First-principles data

According to RPBE, diffusion of the pair of substitutional P and a vacancy on Ni sites along the Σ5 (310)[001] symmetric tilt grain boundary in CsCl-type NiAl (remark: not checked against measurements) has a segregation energy from the same defect in bulk NiAl (negative if bound) of -1.90 eV.